Simulation summary

## CuAs3O8 [C2/m]
r²SCAN shifted to the HSE06 gap results
refractive index at long wavelengths: 2.27
electronic permittivity: 5.15
refractive index at 589 nm: 1.93
birefringence at long wavelengths: 0.397
birefringence at 589 nm: 1.286
onset of direct absorption at 1 per μm: 1.12 eV

## Gd2Pd3PtSn2 [P3m1]
DFT (r2SCAN) results
states at the Fermi level: 0.47 per eV per atom

## Hf5Zn [P4/mmm]
DFT (r2SCAN) results
reflectance (450 nm): 48 %
reflectance (550 nm): 52 %
reflectance (633 nm): 52 %
reflectance (650 nm): 53 %

## Sc3Sn7 [Cmmm], recoil-free γ-ray resonance absorption by tin-119
DFT (r2SCAN) results
mean isomer shift against CaSnO3 or SnO2: 2.26 mm/s